Simulation summary

Formula, Space group, System, Functional, Remark, Result
Pd3 Pt5, #166, "point defect V_Pd^×, 32-atom supercell", DFT-HSE06, -, density of states within about 0.4 eV of the Fermi level 1.135 states/eV per atom
BaZnGa, P-6m2, -, SCAN+rVV10, -, density of states within about 0.4 eV of the Fermi level 0.782 states/eV per atom
Hf1 Mo1 V8 W2, #156, -, revTPSS, -, density of states within about 0.4 eV of the Fermi level 0.750 states/eV per atom
fcc NpH2, -, "point defect Zr_Np, site fraction 1/8", DFT-PBEsol, not the ground state, density of states within about 0.4 eV of the Fermi level 1.291 states/eV per atom; spin polarisation near the Fermi level 75.94 %; net spin moment of the cell 26.88 μB; largest spin moment on one atom 2.906 μB
spinel NiCo2S4, -, "point defect V_Ni^×, 28-atom supercell", DFT (LDA), -, density of states within about 0.4 eV of the Fermi level 0.641 states/eV per atom
BaPt4B4, I4/m, "Al substituting for B, 1 in 12", r²SCAN+SOC, -, density of states within about 0.4 eV of the Fermi level 0.249 states/eV per atom
B1 Mg1 Pt1 Rh2, #123, -, DFT-HSE06, -, density of states within about 0.4 eV of the Fermi level 0.465 states/eV per atom
Cu2 Rh1 Sc1, #123, "point defect V_Sc^×, 32-atom supercell", optB88-vdW, -, density of states within about 0.4 eV of the Fermi level 0.271 states/eV per atom
Co1 Cu3, #166, -, DFT-PBEsol, -, density of states within about 0.4 eV of the Fermi level 1.248 states/eV per atom; spin polarisation near the Fermi level -68.38 %; largest spin moment on one atom 1.307 μB
CuAl7, P4/mmm, "neutral Cu-on-Al antisite (site 4 of 4), 32-atom cell", HISS, -, density of states within about 0.4 eV of the Fermi level 0.294 states/eV per atom
Al1 Co1 Ru1 Ta1, #216, -, DFT (LDA), -, density of states within about 0.4 eV of the Fermi level 0.784 states/eV per atom; spin polarisation near the Fermi level 7.72 %; largest spin moment on one atom 0.255 μB
Pb2TiNbO6, P4/mmm, "Bi substituting for Pb, 1 in 8", DFT-HSE06, -, density of states within about 0.4 eV of the Fermi level 0.292 states/eV per atom
Ga1 Mn1 Ru1 Ta1, #216, -, GAM, -, density of states within about 0.4 eV of the Fermi level 0.776 states/eV per atom; spin polarisation near the Fermi level -79.59 %; largest spin moment on one atom 1.264 μB
As2 Ba1 Fe1 Mn1, #119, -, DFT-r2SCAN, doubtful, density of states within about 0.4 eV of the Fermi level 0.633 states/eV per atom; spin polarisation near the Fermi level -13.97 %
Cr1 Ru2, #62, -, N12, -, density of states within about 0.4 eV of the Fermi level 0.925 states/eV per atom
TaNb7P8, Cmm2, "O substituting for P (site 3 of 5), 6.25% O", TM, -, density of states within about 0.4 eV of the Fermi level 0.291 states/eV per atom
As1 Sc1 Sr1, #129, "point defect Sc_As^×, 48-atom supercell", DFT-r2SCAN, -, density of states within about 0.4 eV of the Fermi level 0.877 states/eV per atom
Mo1 Sn1 Te4, #187, "point defect H_i^×, 24-atom supercell", r²SCAN+rVV10, -, density of states within about 0.4 eV of the Fermi level 0.343 states/eV per atom
RuB, P-6m2, "W substituting for Ru, 1 in 18", MS-PBEl, -, density of states within about 0.4 eV of the Fermi level 0.318 states/eV per atom
B1 C3 Hf4, #221, -, DFT-PBEsol, -, density of states within about 0.4 eV of the Fermi level 0.255 states/eV per atom
Cr1 Mo4, #87, "point defect V_Mo^×, 25-atom supercell", DFT (LDA), -, density of states within about 0.4 eV of the Fermi level 0.727 states/eV per atom
Ca2 Ga1 Mg3, #166, "point defect In_Ga, site fraction 1/4", OFR2, -, density of states within about 0.4 eV of the Fermi level 0.600 states/eV per atom
Cs1 O6 Te2, #227, -, rMS-RPBEl, -, density of states within about 0.4 eV of the Fermi level 0.059 states/eV per atom
Hf2Nb3C5, C2/m, "Zr substituting for Nb (site 2 of 2), 1 in 9", DFT-r2SCAN, -, density of states within about 0.4 eV of the Fermi level 0.274 states/eV per atom